DFT results

BaNiPuS$_{3}$ (space group Cmcm, no. 63) / DFT (r2SCAN) / field gradient Vzz (Ba) -4.17 ×10²¹ V/m² / field gradient's asymmetry (Ba) 0.36 / quadrupole coupling size (Ba) 23.8 MHz / highest NQR line (Ba) 12.2 MHz / field gradient Vzz (Ni) 2.78 ×10²¹ V/m² / field gradient's asymmetry (Ni) 0.60